With vdW-DF2, we obtain for N₂O on the Ti-ended clean TiN(111) slab (molecular adsorption, coverage 1.08 nm⁻²) (remark: the same calculation in r2SCAN+rVV10 missed its lab check; the program warned about an electronic state; may include a change of the slab's magnetic state; at best metastable, as a reacted form is lower in r2SCAN+rVV10) an adsorbate binding energy E_b (more negative = stronger binding) of -3.71 eV.
Calculations on SiH2(NEt2)2 adsorbed on W(110), with half a layer of O in threefold hollows (2×1) (molecular adsorption, coverage 0.59 nm⁻²) with rev-vdW-DF2 (remark: not checked against measurements; at best metastable, as a reacted form is lower in r2SCAN+rVV10) yield an adsorbate binding energy E_b (more negative = stronger binding) of -1.48 eV.
Calculations on CH3 adsorbed on Ir(211) precovered with 1.6 (Cp) per nm² (1.82 nm² cell) with optB88-vdW//rev-vdW-DF2 (remark: the same calculation in rev-vdW-DF2 missed its lab check on clean surfaces) yield an adsorption energy ΔE_ads (exothermic negative) of -2.49 eV.
Calculations on Rh(acac)(cod) adsorbed on Rh(211) precovered with 11.2 B per nm² (1.78 nm² cell, acac: acetylacetonate, cod: 1,5-cyclooctadiene) with optB88-vdW//rev-vdW-DF2 (remark: the same calculation in rev-vdW-DF2 missed its lab check on clean surfaces; the surface itself rearranges) yield an adsorption energy ΔE_ads (exothermic negative) of -3.11 eV.
With rev-vdW-DF2//r2SCAN+rVV10, we obtain for MgCp2 adsorbed on bare GaAs(110) (molecular adsorption, coverage 0.74 nm⁻²) (remark: the same calculation in r2SCAN+rVV10 missed its lab check; partly dissociated, with a bond stretched by over 18%) an adsorbate binding energy E_b (more negative = stronger binding) of -0.79 eV.
With rev-vdW-DF2//r2SCAN+rVV10, we obtain for SiHMe3 adsorbed on hydroxylated β-Ga2O3(010), with 5.8 terminal OH and 5.8 bridging OH per nm² (molecular adsorption, coverage 0.73 nm⁻²) (remark: not checked against measurements) an adsorbate binding energy E_b (more negative = stronger binding) of -0.51 eV.
With ωB97M-V//r2SCAN+rVV10, we obtain for WF₆ on chlorinated α-phase Al₂O₃(0001), terminal Cl density 5.1 nm⁻², bridging OH density 5.1 nm⁻² (molecular adsorption, coverage 0.73 nm⁻²) (remark: not checked against measurements; at best metastable, as a reacted form is lower in r2SCAN+rVV10) an adsorbate binding energy E_b (more negative = stronger binding) of -0.25 eV.
Calculations on GaMe3 adsorbed on hydroxylated MgO(111), with 13.1 bridging OH per nm² (molecular adsorption, coverage 1.09 nm⁻²) with rev-vdW-DF2//r2SCAN+rVV10 (remark: not checked against measurements) yield an adsorbate binding energy E_b (more negative = stronger binding) of -0.88 eV.
With RPBE-D3//r2SCAN+rVV10, we obtain for EtNH2 adsorbed on bare monoclinic ZrO2(-111) (coverage 0.75 per nm², intact) an adsorbate binding energy E_b (more negative = stronger binding) of -1.41 eV.
With optB88-vdW//rev-vdW-DF2, we obtain for Ru(cod)(CO)3 adsorbed on Ru(0001) precovered with 7.5 CO per nm² (1.59 nm² cell, cod: 1,5-cyclooctadiene) (remark: the same calculation in rev-vdW-DF2 missed its lab check on clean surfaces; a ligand is bound by another atom than usual) an adsorption energy ΔE_ads (exothermic negative) of -3.28 eV and a ΔΔE_ads vs. clean surface (positive = weaker binding) of 0.66 eV.
With HSE06-D3//r2SCAN+rVV10, we obtain for MoO₂Cl₂ on GaN(101̄0) with every surface Ga bonded to one F and every surface N bonded to one H (molecular adsorption, coverage 1.01 nm⁻²) (remark: not checked against measurements; at best metastable, as a reacted form is lower in r2SCAN+rVV10) an adsorbate binding energy E_b (more negative = stronger binding) of -1.16 eV.
With rev-vdW-DF2//r2SCAN+rVV10, we obtain for ZrCp(NMe2)3 adsorbed on aminated monoclinic HfO2(001), with 3.8 bridging NH2 and 3.8 bridging OH per nm² (molecular adsorption, coverage 0.95 nm⁻²) (remark: not checked against measurements; the surface is metastable, as it has a lower form) an adsorbate binding energy E_b (more negative = stronger binding) of -0.89 eV.
With rev-vdW-DF2, we obtain for Cu(Me-amd) adsorbed on Al-terminated θ-CuAl2(001) precovered with 21.9 Cu per nm² (1.46 nm² cell, Me-amd: N,N'-dimethylacetamidinate) (remark: this method missed its lab check on clean surfaces; the surface itself rearranges; the layer rearranges into a lower form than its reference; an adsorbed state may be short-lived; the layer has a lower arrangement that the search missed; the layer is metastable) an adsorption energy ΔE_ads (exothermic negative) of -4.51 eV.
With rev-vdW-DF2//r2SCAN+rVV10, we obtain for atomic N adsorbed on α-quartz SiO2(0001) with 9.7 F per nm² (coverage of 0.70 nm⁻²) (remark: not checked against measurements; at best metastable, as a reacted form is lower in r2SCAN+rVV10) an adsorbate binding energy E_b (more negative = stronger binding) of -0.07 eV and an adsorption energy using one-half the total energy of free N₂ as the zero of 5.09 eV.
Calculations on SiH2Cl2 adsorbed on graphite(0001) (coverage 0.77 per nm², intact) with r2SCAN+rVV10 (remark: not checked against measurements) yield an adsorbate binding energy E_b (more negative = stronger binding) of -0.37 eV.
Calculations on atomic I adsorbed on Si-terminated NbSi2(10-12) precovered with 7.8 F per nm² (1.53 nm² cell) with r2SCAN+rVV10//rev-vdW-DF2 (remark: the same calculation in rev-vdW-DF2 missed its lab check on clean surfaces; the surface itself rearranges; the layer has a lower arrangement that the search missed) yield an adsorption energy ΔE_ads (exothermic negative) of -2.76 eV and a ΔΔE_ads vs. clean surface (positive = weaker binding) of 0.13 eV.
With RPBE//rev-vdW-DF2, we obtain for Si2H6 adsorbed on Ni-terminated δ-Ni2Si(100) (axes b < a < c) precovered with 5.7 Cl per nm² (1.05 nm² cell) (remark: the same calculation in rev-vdW-DF2 missed its lab check on clean surfaces; the layer rearranges into a higher form than its reference, and a lower one may exist; it may split as it lands) an adsorption energy ΔE_ads (exothermic negative) of -0.49 eV and a ΔΔE_ads vs. clean surface (positive = weaker binding) of 1.57 eV.
Calculations on 1,3-cyclohexadiene on (CH₃)₃CN-precovered Mo(110), 2.9 (CH₃)₃CN per nm² (1.75 nm² cell, chd: 1,3-cyclohexadiene) with rev-vdW-DF2 (remark: this method missed its lab check on clean surfaces) yield an adsorption energy ΔE_ads (exothermic negative) of -1.40 eV.
With rev-vdW-DF2, we obtain for SiH₄/CoSi(100) (Co/Si termination, acac precoverage 2.6 × 10¹⁴ cm⁻²) (1.56 nm² cell, acac: acetylacetonate) (remark: this method missed its lab check on clean surfaces) an adsorption energy ΔE_ads (exothermic negative) of -0.76 eV.
With r2SCAN+rVV10, we obtain for PH₃ on an otherwise clean Au(111) surface (molecular adsorption, coverage 0.86 nm⁻²) (remark: this method missed its lab check; the real surface's reconstruction is left out) an adsorbate binding energy E_b (more negative = stronger binding) of -0.94 eV.
With HSE06-D3//r2SCAN+rVV10, we obtain for HCOOH adsorbed on bare bixbyite In2O3(111) (coverage 0.56 per nm², intact) (remark: at best metastable, as a reacted form is lower in r2SCAN+rVV10; a bond of the surface opens) an adsorbate binding energy E_b (more negative = stronger binding) of -1.17 eV.
With optB88-vdW//rev-vdW-DF2, we obtain for SiCl₂I₂/Mo₅Si₃(110) (Si-terminated) (remark: the same calculation in rev-vdW-DF2 missed its lab check) an adsorption energy ΔE_ads (exothermic negative) of -0.83 eV and a reaction energy of formation from gaseous HCl, SiH₄, HI and H₂ of -3.78 eV.
Calculations on adsorbed CoH(PF₃)₄ on Co/Si-terminated CoSi₂(110) with optB88-vdW//rev-vdW-DF2 (remark: the same calculation in rev-vdW-DF2 missed its lab check) yield an adsorption energy ΔE_ads (exothermic negative) of -0.75 eV and a ΔE_form (ref. Co(s), HF(g), PH₃(g), H₂(g)) of -8.95 eV.
With optB88-vdW//rev-vdW-DF2, we obtain for SiH₃N(CH₃)₂ adsorbed on Si-terminated IrSi(011) (axes b < a < c) with 5.1 F per nm² adsorbed beforehand (slab area 1.57 × 10⁻¹⁴ cm² per cell) (remark: the same calculation in rev-vdW-DF2 missed its lab check on clean surfaces; it may split as it lands) an adsorption energy ΔE_ads (exothermic negative) of -1.25 eV.
With rev-vdW-DF2, we obtain for Cl/MoSi₂(112) (tetragonal, Si termination, Br precoverage 6.5 nm⁻²) (slab area 1.24 × 10⁻¹⁴ cm² per cell) (remark: this method missed its lab check on clean surfaces; the surface itself rearranges; the layer has a lower arrangement that the search missed) an adsorption energy ΔE_ads (exothermic negative) of -3.17 eV and a ΔΔE_ads vs. clean surface (positive = weaker binding) of 0.61 eV.
With rev-vdW-DF2, we obtain for CpH adsorbed on Al-terminated D023-ZrAl3(110) (remark: this method missed its lab check) an adsorption energy ΔE_ads (exothermic negative) of -1.19 eV and a ΔE_f [CH₄(g)/H₂(g) reference] of 4.81 eV.
Calculations on acetylacetone (enol) adsorbed on Ge(111), with one H on each top Ge atom (molecular adsorption, coverage 0.80 nm⁻²) with r2SCAN+rVV10 (remark: not checked against measurements) yield an adsorbate binding energy E_b (more negative = stronger binding) of -0.36 eV.
Calculations on GeH₄ on hydroxylated w-ZnO(0001) with 5.6 bridge-bonded OH per nm² (molecular adsorption, coverage 0.92 nm⁻²) with HSE06-D3//r2SCAN+rVV10 (remark: not checked against measurements; the slab has an unscreened polarization field) yield an adsorbate binding energy E_b (more negative = stronger binding) of -0.41 eV.
With ωB97M-V//r2SCAN+rVV10, we obtain for SiHMe3 adsorbed on bare Cu2O(111) (molecular adsorption, coverage 0.81 nm⁻²) (remark: not checked against measurements; at best metastable, as a reacted form is lower in r2SCAN+rVV10) an adsorbate binding energy E_b (more negative = stronger binding) of -1.21 eV.
With r2SCAN+rVV10//rev-vdW-DF2, we obtain for AlCl₃ adsorbed on the Cl-precovered (6.6 nm⁻²), Al/Co-terminated CoAl(110) surface (slab area 0.91 × 10⁻¹⁴ cm² per cell) (remark: the same calculation in rev-vdW-DF2 missed its lab check on clean surfaces; the energy of spin polarization is rev-vdW-DF2's; the layer rearranges into a higher form than its reference, and a lower one may exist; an adsorbed state may be short-lived; the slab's lower magnetic state isn't used) an adsorption energy ΔE_ads (exothermic negative) of -0.99 eV.
With r2SCAN+rVV10, we obtain for SiMe4 adsorbed on bare Pt(111) (molecular adsorption, coverage 0.94 nm⁻²) (remark: this method missed its lab check) an adsorbate binding energy E_b (more negative = stronger binding) of -0.67 eV.
Calculations on AlH(CH₃)₂ on aluminum-terminated γ-TiAl(110) with a pre-existing iodine coverage of 7.3 atoms per nm² (slab area 1.37 × 10⁻¹⁴ cm² per cell) with RPBE//rev-vdW-DF2 (remark: the same calculation in rev-vdW-DF2 missed its lab check on clean surfaces; the surface itself rearranges; the layer rearranges into a lower form than its reference; an adsorbed state may be short-lived; the layer has a lower arrangement that the search missed; the search may have missed a lower arrangement of the layer; may include a further rebuilding of the surface) yield an adsorption energy ΔE_ads (exothermic negative) of -0.13 eV.